Computed values

crystal & method & ΔE vs. initial structure [eV] \\
\hline
Si: silicon with 2 C, 1 N and 1 H added, and 1 Si removed, structure e7d06c & PBEsol & -0.52 \\